compound	space group	system	method	remark	result
monoclinic AgLaSrSe₃	C2/m	(010) biaxial strain, ε = -0.75%	PET-OMAD-S (machine-learned potential)	-	volume 27 Å³ per atom
monoclinic TiAu₂Sr₂Se₅	C2/m	-	SevenNet-l3i5 (machine-learned potential)	without LO-TO splitting	highest zone-center phonon frequency 201 cm⁻¹
orthorhombic Bi₂BaS₄	Cmcm	-	r²SCAN	-	computed band gap 1.2 eV
Ru7Ga3	C2/m	-	r²SCAN	-	density 11.09 g/cm³; lattice constant a 12.51 Å; lattice constant b 4.342 Å; lattice constant c 5.212 Å; β of the conventional cell 104.1 °; mean distance from the Ru site to its 12 nearest neighbours 2.734 Å